IrNi3 in P4/mmm, (110) surface, 7.3 Å film
functional: PBEsol+DMFT
maximum dynamically screened moment of a d shell in the paramagnetic state: 0.586 μ_B
maximum equal-time d-shell moment: 1.054 μ_B
quasiparticle mass renormalization: 1.876